Relaxed structures from a DFT study of these cases:
- an N vacancy with added 2 H near the interface of Si3N4 on Si(001)
- an N vacancy near the interface of Si3N4 on Si(001)

They can include metastable forms and reference structures, such as a clean host or a free molecule. Learned potentials proposed many of the starting structures, and made any amorphous part.

A periodic cell (H20N71Si163, charge +2, net moment 1 μB), relaxed in r2SCAN:
254
Lattice="11.5491 0 0 0 11.5491 0 0.5542 0.4135 28.1478" pbc="T T T"
N 6.839 3.522 0.018
Si 6.55 8.946 0.037
N 11.385 4.999 0.08
N 6.551 10.637 0.117
H 0.077 5.971 0.234
N 4.019 3.926 0.461
N 4.149 0.212 0.562
Si 9.709 0.439 0.795
Si 9.912 4.532 0.973
Si 9.707 8.453 0.962
Si 2.462 3.447 1.136
Si 5.624 3.794 1.208
Si 2.542 11.518 1.228
Si 2.808 7.723 1.335
Si 5.639 11.412 1.404
Si 5.205 7.83 1.548
Si 9.957 2.351 2.234
Si 2.12 5.662 2.355
Si 9.761 6.373 2.381
Si 5.879 5.802 2.511
Si 9.627 10.181 2.497
Si 5.986 1.915 2.58
Si 2.159 9.634 2.587
Si 2.263 1.802 2.712
Si 5.715 9.673 2.932
Si 8.027 2.158 3.738
Si 0.18 6.049 3.704
Si 0.201 2.142 3.796
Si 7.868 6.045 3.779
Si 0.095 9.884 3.775
Si 3.966 5.768 3.898
Si 7.816 9.854 3.965
Si 4.145 1.93 4.061
Si 3.839 9.742 4.227
Si 0.185 4.107 5.124
Si 7.931 4.078 5.133
Si 0.167 0.223 5.21
Si 7.897 0.272 5.246
Si 0.169 7.923 5.153
Si 4.053 3.925 5.319
Si 3.965 7.699 5.331
Si 7.857 7.885 5.255
Si 4.013 0.121 5.511
Si 9.834 4.058 6.531
Si 9.815 0.184 6.618
Si 2.069 4.033 6.576
Si 6.029 4.034 6.582
Si 5.942 7.848 6.623
Si 2.027 7.857 6.619
Si 9.814 7.865 6.566
Si 2.018 0.207 6.702
Si 6.02 0.189 6.708
Si 9.826 2.153 7.937
Si 9.828 5.952 7.948
Si 5.992 2.15 8.006
Si 2.051 2.156 8.003
Si 2.071 5.938 7.968
Si 5.985 5.935 7.983
Si 2.082 9.774 7.989
Si 5.993 9.764 8.01
Si 9.824 9.775 7.968
Si 4.02 2.162 9.313
Si 7.93 2.156 9.342
Si 11.727 5.944 9.348
Si 4.02 5.968 9.3
Si 7.914 5.956 9.334
Si 4.028 9.78 9.327
Si 11.701 2.159 9.369
Si 7.917 9.751 9.373
Si 11.731 9.753 9.371
Si 4.029 0.194 10.615
Si 7.934 0.197 10.643
Si 11.74 0.184 10.647
Si 4.016 4.08 10.694
Si 7.916 4.072 10.739
Si 4.031 7.852 10.718
Si 11.742 4.073 10.757
Si 7.918 7.825 10.767
Si 11.753 7.825 10.763
Si 5.971 0.216 11.928
Si 2.118 0.216 11.987
Si 5.941 4.096 12.046
Si 9.847 11.703 12.022
Si 2.134 4.098 12.118
Si 9.836 4.091 12.125
Si 2.135 7.836 12.149
Si 5.949 7.832 12.098
Si 9.844 7.796 12.153
Si 5.922 2.126 13.295
Si 9.886 2.099 13.337
Si 6.01 9.861 13.282
Si 2.166 2.124 13.378
Si 9.839 9.779 13.395
Si 2.089 9.863 13.354
Si 2.166 5.937 13.637
Si 5.93 5.925 13.556
Si 9.86 5.923 13.646
Si 7.884 2.034 14.519
Si 4.075 9.983 14.573
Si 11.81 2.104 14.722
Si 7.887 9.733 14.693
Si 4.069 2.179 14.77
Si 11.746 9.8 14.772
Si 7.846 5.87 14.935
Si 4.083 5.948 15.105
Si 11.819 5.931 15.078
Si 7.877 11.73 15.903
Si 4.14 8.212 16.017
Si 4.075 0.255 16.089
Si 7.901 3.757 16.054
Si 11.661 11.765 16.084
Si 7.8 7.877 16.183
Si 11.826 3.84 16.333
Si 11.853 7.994 16.308
Si 4.111 3.822 16.499
H 9.614 9.819 17.12
Si 9.677 0.686 17.304
Si 9.78 3.151 17.307
Si 9.764 8.336 17.345
Si 2.364 8.62 17.447
Si 2.08 11.696 17.359
Si 6.071 11.706 17.378
Si 5.931 8.549 17.491
Si 6.207 3.227 17.621
Si 2.126 3.453 17.904
N 6.126 10.157 18.186
N 2.193 10.224 18.297
N 6.286 1.561 18.44
N 1.952 1.615 18.596
N 2.691 7.377 18.611
H 11.776 5.279 18.759
N 5.634 7.44 18.791
N 9.605 3.952 18.895
N 6.603 4.341 18.934
H 6.874 10.121 18.892
H 6.39 6.78 18.954
H 2.844 1.534 19.112
N 4.076 5.137 19.421
Si 4.154 6.851 19.409
N 11.187 9.978 19.442
Si 9.945 11.168 19.411
Si 1.084 7.4 19.473
Si 10.008 8.649 19.638
Si 8.105 4.068 19.707
Si 11.047 4.43 19.71
Si 1.282 10.171 19.812
N 10.687 0.989 20.138
Si 0.775 1.441 20.106
Si 2.543 4.679 20.121
N 8.833 10.077 20.143
Si 6.374 1.677 20.203
H 10.049 1.776 20.186
Si 5.363 4.296 20.186
N 0.521 3.145 20.471
N 5.031 2.687 20.649
N 1.621 8.738 20.581
N 7.74 2.631 20.657
N 1.663 6.211 20.691
N 1.585 11.589 20.829
H 6.171 8.746 20.926
H 3.994 10.252 20.862
N 9.275 7.766 20.997
N 8.329 5.055 21.107
N 4.094 7.128 21.174
N 10.867 5.139 21.316
H 0.853 5.887 21.254
N 5.96 0.56 21.487
Si 2.567 7.738 21.501
Si 8.365 9.229 21.574
N 5.745 5.064 21.686
H 6.485 5.754 21.653
Si 9.489 6.189 21.72
N 6.63 9.239 21.691
N 3.065 4.354 21.775
N 3.977 10.383 21.876
Si 11.233 3.529 21.987
Si 8.266 3.588 22.008
Si 4.876 1.795 22.148
Si 4.243 5.676 22.204
N 9.784 2.788 22.327
Si 5.698 10.565 22.277
Si 2.657 11.464 22.254
N 3.166 1.57 22.36
H 11.58 8.76 22.511
Si 2.505 3.098 22.823
H 11.036 11.494 22.794
N 11.287 7.95 23.047
N 0.807 3.006 23.13
N 2.388 8.029 23.101
N 8.953 9.532 23.23
N 9.243 6.427 23.444
N 8.002 3.787 23.714
N 8.222 0.932 23.831
N 5.435 2.034 23.8
Si 9.796 8.084 23.837
N 2.091 10.809 23.802
N 10.889 11.5 23.802
Si 9.119 2.392 23.865
N 4.188 5.929 23.906
Si 1.079 7.412 23.941
N 6.046 10.817 23.986
N 1.327 5.761 24.058
H 4.443 7.906 24.213
Si 9.219 11.063 24.167
Si 2.663 9.212 24.3
Si 6.587 0.876 24.427
N 3.053 3.517 24.364
H 0.573 5.256 24.519
Si 8.372 5.309 24.495
Si 2.799 5.194 24.74
N 4.301 8.807 24.66
Si 11.987 2.726 24.79
Si 0.792 11.517 24.769
N 7.016 6.272 24.891
N 10.285 2.495 25.034
Si 5.465 5.63 25.014
Si 4.45 2.785 25.058
N 1.4 8.411 25.323
Si 5.552 9.757 25.27
N 1.293 1.471 25.498
N 10.092 8.389 25.557
N 5.209 4.129 25.785
N 8.802 10.829 25.847
N 11.947 4.062 25.865
N 9.111 4.863 26.012
N 11.889 10.698 26.147
N 6.573 0.999 26.173
Si 10.306 3.698 26.226
N 3.915 1.711 26.296
N 6.975 8.826 26.274
Si 11.658 9.021 26.262
Si 6.749 7.061 26.443
Si 8.81 9.216 26.351
N 2.788 5.333 26.476
N 4.742 10.563 26.507
N 5.167 6.513 26.567
Si 2.297 1.7 26.92
Si 5.032 0.618 26.984
H 4.034 10.02 26.983
Si 7.998 11.93 27.018
Si 1.4 4.552 27.142
Si 4.418 5.056 27.066
H 10.272 3.237 27.614
Si 8.572 5.067 27.677
N 7.781 6.569 27.682
Si 11.995 11.056 27.825
N 9.036 1.313 27.896
N 2.048 3.164 27.921
N 11.599 9.229 28.029
N 2.028 11.875 27.989
H 7.723 2.965 28.105
H 8.368 7.3 28.072
H 2.977 8.321 28.053
N 8.833 8.995 28.063

A periodic cell (H20N71Si163, charge +3), relaxed in r2SCAN:
254
Lattice="11.5491 0 0 0 11.5491 0 0.5542 0.4135 28.1478" pbc="T T T"
N 6.819 3.538 0.007
N 11.369 5.027 0.066
Si 6.554 8.964 0.055
N 6.555 10.657 0.13
H 0.034 6.01 0.201
N 3.998 3.95 0.437
N 4.144 0.25 0.573
Si 9.698 0.457 0.798
Si 9.901 4.546 0.96
Si 9.702 8.467 0.967
Si 2.441 3.478 1.117
Si 5.6 3.811 1.193
Si 2.532 11.55 1.229
Si 2.795 7.746 1.333
Si 5.632 11.432 1.411
Si 5.195 7.845 1.55
Si 9.944 2.368 2.238
Si 2.104 5.683 2.354
Si 9.748 6.381 2.384
Si 5.861 5.812 2.51
Si 9.61 10.194 2.504
Si 5.972 1.938 2.58
Si 2.143 9.655 2.586
Si 2.248 1.835 2.706
Si 5.699 9.685 2.938
Si 8.014 2.166 3.739
Si 0.164 6.05 3.705
Si 0.188 2.149 3.798
Si 7.853 6.046 3.776
Si 0.077 9.89 3.775
Si 3.949 5.771 3.897
Si 7.8 9.858 3.969
Si 4.129 1.938 4.057
Si 3.819 9.75 4.228
Si 0.168 4.112 5.133
Si 7.915 4.081 5.138
Si 0.151 0.228 5.214
Si 7.881 0.276 5.248
Si 0.151 7.927 5.157
Si 4.034 3.928 5.322
Si 3.948 7.699 5.333
Si 7.839 7.884 5.257
Si 3.994 0.126 5.511
Si 9.818 4.052 6.536
Si 9.797 0.18 6.618
Si 2.054 4.026 6.583
Si 6.012 4.026 6.582
Si 5.924 7.841 6.624
Si 2.008 7.852 6.622
Si 9.795 7.858 6.566
Si 2.001 0.202 6.704
Si 6.002 0.183 6.705
Si 9.807 2.144 7.942
Si 2.034 2.147 8.009
Si 5.972 2.138 8.006
Si 2.054 5.931 7.974
Si 5.962 5.923 7.983
Si 9.807 5.945 7.954
Si 2.066 9.769 7.993
Si 5.974 9.756 8.007
Si 9.806 9.768 7.968
Si 4.004 2.144 9.316
Si 7.908 2.138 9.341
Si 4.005 5.95 9.305
Si 7.891 5.937 9.334
Si 4.013 9.761 9.328
Si 11.682 2.142 9.371
Si 11.707 5.928 9.352
Si 7.897 9.73 9.368
Si 11.711 9.735 9.37
Si 4.014 0.172 10.615
Si 7.914 0.174 10.634
Si 11.724 0.166 10.646
Si 7.888 4.048 10.738
Si 3.998 4.058 10.697
Si 4.015 7.833 10.719
Si 11.722 4.053 10.759
Si 7.888 7.804 10.762
Si 11.735 7.81 10.764
Si 5.957 0.186 11.927
Si 2.102 0.189 11.986
Si 9.824 11.677 12.015
Si 2.115 4.066 12.118
Si 5.92 4.065 12.056
Si 9.809 4.06 12.123
Si 2.121 7.804 12.147
Si 5.927 7.801 12.108
Si 9.815 7.76 12.143
Si 5.907 2.086 13.298
Si 9.865 2.067 13.335
Si 2.074 9.83 13.346
Si 5.988 9.833 13.286
Si 2.144 2.093 13.377
Si 9.807 9.745 13.373
Si 2.146 5.906 13.634
Si 5.902 5.891 13.57
Si 9.835 5.892 13.638
Si 7.867 1.998 14.534
Si 4.055 9.963 14.585
Si 11.787 2.074 14.724
Si 7.867 9.711 14.698
Si 11.715 9.759 14.739
Si 4.054 2.128 14.769
Si 7.826 5.827 14.942
Si 4.051 5.89 15.124
Si 11.796 5.87 15.067
Si 7.87 11.697 15.929
Si 4.122 8.176 16.008
Si 11.65 11.706 16.047
Si 7.905 3.716 16.073
Si 4.022 11.771 16.116
Si 7.779 7.845 16.177
Si 11.844 3.801 16.344
Si 11.835 7.952 16.262
Si 4.08 3.735 16.514
H 9.628 9.777 17.165
Si 9.692 0.652 17.315
Si 9.791 3.123 17.33
Si 9.748 8.287 17.343
Si 2.332 8.627 17.417
Si 2.013 11.713 17.419
Si 6.032 11.679 17.385
Si 5.911 8.516 17.501
Si 6.193 3.193 17.627
Si 2.114 3.22 17.929
N 6.083 10.127 18.197
N 2.089 10.188 18.301
N 1.724 1.545 18.51
N 6.261 1.525 18.452
H 11.624 5.236 18.54
N 2.765 7.413 18.587
N 5.663 7.42 18.828
N 9.617 3.9 18.92
N 6.616 4.299 18.94
H 6.393 6.717 18.911
H 6.831 10.1 18.903
H 11.665 7.492 19.053
N 4.101 5.118 19.404
Si 4.168 6.825 19.418
Si 9.929 11.178 19.462
Si 9.801 8.715 19.645
N 11.109 9.898 19.557
Si 8.119 4.014 19.708
Si 11.097 4.482 19.68
Si 1.448 7.333 19.675
Si 1.219 10.126 19.833
Si 0.78 1.442 20.001
Si 2.583 4.486 20.009
N 10.68 0.963 20.206
Si 6.346 1.656 20.205
H 10.046 1.756 20.228
Si 5.385 4.306 20.2
N 8.73 10.104 20.161
N 0.518 3.141 20.434
N 1.557 5.824 20.361
N 7.728 2.576 20.679
N 5.053 2.699 20.69
N 1.722 8.73 20.656
H 4.033 10.47 20.783
N 1.539 11.551 20.831
H 6.192 8.753 20.904
N 9.225 7.765 21.002
N 8.28 5.03 21.106
N 3.984 7.182 21.159
N 10.816 5.132 21.297
H 1.177 5.754 21.297
N 5.839 0.497 21.471
Si 8.341 9.223 21.623
N 3.065 4.323 21.732
N 5.685 5.142 21.676
H 6.435 5.819 21.674
Si 9.456 6.159 21.705
Si 3.076 8.517 21.665
N 6.601 9.192 21.732
N 3.889 10.209 21.77
Si 11.213 3.524 21.937
Si 8.248 3.57 22.012
Si 4.845 1.799 22.154
Si 4.149 5.712 22.166
N 9.771 2.787 22.333
Si 5.718 10.537 22.31
Si 2.543 11.494 22.26
N 3.143 1.548 22.352
H 11.555 8.822 22.456
Si 2.481 3.105 22.794
H 11.008 11.589 22.801
N 11.318 8.022 23.031
N 0.788 3.022 23.104
N 2.482 8.229 23.159
N 8.946 9.539 23.247
N 9.259 6.438 23.436
N 7.987 3.796 23.719
N 8.208 0.944 23.834
N 5.413 2.034 23.798
Si 9.824 8.089 23.834
N 2.097 10.868 23.849
N 10.876 11.527 23.81
Si 9.115 2.41 23.872
N 1.374 5.842 23.949
N 4.155 5.969 23.88
Si 1.151 7.505 23.86
N 6.03 10.821 23.998
Si 9.213 11.083 24.177
N 3.03 3.534 24.338
H 0.553 5.349 24.284
Si 6.576 0.901 24.435
H 4.393 7.917 24.36
Si 8.364 5.326 24.485
Si 2.663 9.294 24.467
Si 2.781 5.217 24.711
Si 11.979 2.776 24.769
N 4.308 8.847 24.761
Si 0.766 11.568 24.791
N 7.006 6.297 24.869
N 10.281 2.526 25.038
Si 4.427 2.811 25.043
Si 5.447 5.658 24.974
N 1.392 8.42 25.347
Si 5.58 9.781 25.33
N 1.264 1.519 25.512
N 10.091 8.403 25.557
N 11.942 4.138 25.811
N 5.191 4.158 25.752
N 8.794 10.845 25.853
N 9.096 4.891 26.01
N 6.568 1.025 26.178
Si 10.313 3.749 26.208
N 11.885 10.715 26.153
N 3.9 1.751 26.298
N 6.972 8.847 26.283
Si 11.644 9.034 26.272
N 2.774 5.363 26.447
Si 6.737 7.074 26.427
Si 8.808 9.23 26.354
N 5.152 6.538 26.538
N 4.748 10.613 26.535
Si 2.277 1.74 26.921
Si 7.995 0.404 27.025
Si 5.022 0.672 26.995
Si 4.403 5.082 27.037
H 4.075 10.055 27.045
Si 1.381 4.595 27.111
H 10.315 3.288 27.602
Si 8.551 5.085 27.67
N 7.757 6.586 27.676
Si 11.988 11.078 27.833
N 9.036 1.343 27.893
N 2.019 3.206 27.907
H 2.97 8.335 28.049
N 11.593 9.249 28.037
N 2.018 11.909 27.99
H 7.707 2.983 28.097
H 8.348 7.315 28.065
N 8.832 9.006 28.065

A periodic cell (H20N71Si163, charge +2, net moment 1 μB), relaxed in r2SCAN:
254
Lattice="11.5491 0 0 0 11.5491 0 0.5542 0.4135 28.1478" pbc="T T T"
N 6.83 3.528 0.003
N 11.375 5.025 0.054
Si 6.569 8.955 0.06
N 6.562 10.647 0.122
H 0.055 6.001 0.208
N 4.012 3.948 0.433
N 4.156 0.244 0.567
Si 9.709 0.455 0.798
Si 9.913 4.542 0.962
Si 9.716 8.46 0.974
Si 2.453 3.478 1.119
Si 5.614 3.804 1.192
Si 2.545 11.541 1.229
Si 2.81 7.738 1.329
Si 5.644 11.425 1.409
Si 5.209 7.836 1.551
Si 9.96 2.364 2.229
Si 2.118 5.676 2.347
Si 9.764 6.374 2.377
Si 5.877 5.803 2.507
Si 9.626 10.195 2.494
Si 5.985 1.93 2.575
Si 2.161 9.65 2.579
Si 2.262 1.827 2.698
Si 5.715 9.682 2.933
Si 8.029 2.161 3.732
Si 0.18 6.047 3.704
Si 0.201 2.144 3.793
Si 7.869 6.04 3.775
Si 0.096 9.884 3.772
Si 3.963 5.766 3.893
Si 7.819 9.849 3.964
Si 4.142 1.931 4.054
Si 3.837 9.739 4.225
Si 0.185 4.104 5.124
Si 7.931 4.073 5.132
Si 0.168 0.221 5.207
Si 7.896 0.268 5.24
Si 0.168 7.921 5.15
Si 4.05 3.922 5.314
Si 3.96 7.695 5.328
Si 7.855 7.878 5.251
Si 4.009 0.12 5.504
Si 9.834 4.047 6.53
Si 9.814 0.172 6.613
Si 2.069 4.019 6.577
Si 6.026 4.02 6.577
Si 2.025 7.841 6.62
Si 5.939 7.833 6.619
Si 9.812 7.85 6.562
Si 2.017 0.194 6.701
Si 6.017 0.177 6.701
Si 9.823 2.138 7.935
Si 9.824 5.938 7.949
Si 2.049 2.141 8.004
Si 5.988 2.133 8.001
Si 2.068 5.922 7.971
Si 5.979 5.918 7.979
Si 5.988 9.749 8.002
Si 2.08 9.758 7.989
Si 9.821 9.759 7.963
Si 4.019 2.137 9.314
Si 7.925 2.132 9.337
Si 4.02 5.941 9.302
Si 7.906 5.929 9.33
Si 4.028 9.755 9.326
Si 11.698 2.135 9.368
Si 11.723 5.918 9.35
Si 7.912 9.724 9.366
Si 11.727 9.728 9.368
Si 4.029 0.166 10.615
Si 7.931 0.169 10.633
Si 11.737 0.158 10.644
Si 7.907 4.044 10.737
Si 4.015 4.051 10.698
Si 4.03 7.825 10.718
Si 11.736 4.045 10.76
Si 7.903 7.796 10.761
Si 11.748 7.8 10.762
Si 5.974 0.18 11.925
Si 2.116 0.184 11.986
Si 9.84 11.671 12.015
Si 2.131 4.058 12.119
Si 5.937 4.057 12.056
Si 9.825 4.051 12.123
Si 2.134 7.798 12.145
Si 5.942 7.796 12.108
Si 9.829 7.753 12.141
Si 5.924 2.08 13.301
Si 9.88 2.06 13.337
Si 2.088 9.824 13.346
Si 6.002 9.83 13.288
Si 2.159 2.084 13.382
Si 9.82 9.736 13.374
Si 2.161 5.899 13.635
Si 5.918 5.884 13.571
Si 9.849 5.884 13.64
Si 7.886 1.989 14.533
Si 4.069 9.958 14.582
Si 11.8 2.066 14.725
Si 7.883 9.705 14.698
Si 11.727 9.753 14.737
Si 4.071 2.118 14.769
Si 7.842 5.82 14.942
Si 4.066 5.885 15.123
Si 11.809 5.864 15.066
Si 7.88 11.69 15.933
Si 4.136 8.173 16.009
Si 7.918 3.707 16.073
Si 11.668 11.697 16.051
Si 4.035 11.763 16.122
Si 7.79 7.838 16.179
Si 11.858 3.793 16.346
Si 11.85 7.947 16.262
Si 4.094 3.726 16.514
H 9.645 9.77 17.169
Si 9.706 0.643 17.312
Si 9.805 3.112 17.328
Si 9.762 8.279 17.34
Si 2.345 8.621 17.415
Si 2.026 11.706 17.417
Si 6.045 11.669 17.383
Si 5.924 8.511 17.5
Si 6.206 3.185 17.624
Si 2.128 3.212 17.926
N 6.095 10.12 18.203
N 2.107 10.181 18.305
N 1.739 1.538 18.513
N 6.274 1.518 18.453
H 11.632 5.235 18.543
N 2.779 7.407 18.588
N 5.676 7.412 18.829
N 9.628 3.89 18.92
N 6.628 4.292 18.94
H 6.403 6.704 18.902
H 6.859 10.093 18.892
H 11.676 7.485 19.058
N 4.115 5.112 19.404
Si 4.181 6.82 19.417
Si 9.943 11.171 19.458
Si 9.816 8.707 19.641
N 11.123 9.891 19.558
Si 8.13 4.005 19.707
Si 11.106 4.472 19.676
Si 1.461 7.327 19.674
Si 1.234 10.119 19.831
Si 0.793 1.434 19.998
Si 2.596 4.48 20.005
N 10.693 0.954 20.21
Si 6.358 1.649 20.201
H 10.059 1.747 20.228
Si 5.398 4.299 20.198
N 8.745 10.096 20.159
N 0.528 3.134 20.432
N 1.574 5.819 20.361
N 7.739 2.569 20.68
N 5.066 2.692 20.69
N 1.734 8.723 20.657
H 4.046 10.462 20.781
N 1.551 11.543 20.832
H 6.209 8.752 20.896
N 9.24 7.757 21.001
N 8.294 5.023 21.106
N 3.998 7.176 21.159
N 10.83 5.125 21.295
H 1.183 5.746 21.293
N 5.852 0.49 21.47
Si 8.356 9.216 21.62
N 3.078 4.315 21.729
N 5.698 5.134 21.675
H 6.447 5.812 21.672
Si 9.47 6.152 21.704
Si 3.088 8.509 21.664
N 6.615 9.185 21.728
N 3.902 10.202 21.768
Si 11.226 3.517 21.934
Si 8.261 3.562 22.01
Si 4.858 1.792 22.152
Si 4.161 5.705 22.163
N 9.784 2.78 22.331
Si 5.732 10.53 22.307
Si 2.556 11.486 22.258
N 3.157 1.54 22.351
H 11.569 8.813 22.453
Si 2.495 3.098 22.791
H 11.021 11.581 22.798
N 11.331 8.015 23.031
N 0.802 3.014 23.1
N 2.495 8.223 23.159
N 8.96 9.531 23.244
N 9.273 6.43 23.435
N 8.001 3.788 23.717
N 8.221 0.936 23.832
N 5.426 2.027 23.796
Si 9.838 8.082 23.833
N 2.111 10.861 23.848
N 10.889 11.518 23.807
Si 9.129 2.402 23.871
N 1.387 5.836 23.947
N 4.168 5.961 23.877
Si 1.165 7.499 23.861
N 6.044 10.813 23.995
Si 9.226 11.075 24.177
N 3.044 3.527 24.334
H 0.568 5.343 24.288
Si 6.589 0.893 24.434
H 4.408 7.909 24.354
Si 8.378 5.316 24.485
Si 2.678 9.288 24.467
Si 2.795 5.21 24.71
Si 11.994 2.769 24.766
N 4.323 8.839 24.755
Si 0.779 11.561 24.79
N 7.02 6.287 24.865
N 10.296 2.518 25.034
Si 4.44 2.803 25.042
Si 5.46 5.651 24.972
N 1.406 8.415 25.346
Si 5.595 9.772 25.329
N 1.278 1.512 25.508
N 10.105 8.397 25.556
N 5.203 4.151 25.749
N 11.957 4.132 25.805
N 8.805 10.836 25.851
N 9.11 4.879 26.007
N 6.58 1.017 26.174
Si 10.329 3.739 26.208
N 11.897 10.71 26.152
N 3.912 1.744 26.294
N 6.985 8.838 26.276
Si 11.657 9.029 26.274
N 2.787 5.358 26.443
Si 6.751 7.067 26.424
Si 8.82 9.222 26.355
N 5.166 6.532 26.532
N 4.755 10.607 26.525
Si 2.29 1.734 26.922
Si 8.006 0.396 27.026
Si 5.034 0.664 26.994
Si 4.416 5.077 27.037
H 4.095 10.046 27.047
Si 1.393 4.59 27.109
H 10.338 3.269 27.595
Si 8.566 5.073 27.671
N 7.774 6.576 27.668
Si 11.998 11.076 27.833
N 9.046 1.337 27.887
N 2.032 3.201 27.903
H 2.989 8.333 28.044
N 11.604 9.244 28.035
N 2.032 11.901 27.985
H 7.724 2.975 28.102
H 8.36 7.305 28.064
N 8.845 8.996 28.064
